Computed values

When orthorhombic ordered ScSi0.5Ge0.5 (Amm2, no. 38) is calculated with HSE06 hybrid DFT, the calculated band gap is 0.00 eV.